First-principles data

Compound & Case & Theory & Remark & C_Q (e²qQ/h) of ¹⁷O [MHz] \\
\hline
amorphous InGaZnO4 of low density (5.24 g/cm³) & O atom (bonded to 1 In and 2 Ga; 2.88 Å from the defect) at an O vacancy holding two H (charge +2; as one H on metal and a hydroxyl; the missing O was bonded to 2 In and 1 Ga; nearest metals Ga at 1.8 Å, In at 2.3 Å, In at 2.4 Å, Ga at 3.2 Å and In at 3.4 Å) & HSE06 on r2SCAN geometries & such values missed their lab check; a learned potential made the glass & 5.07 \\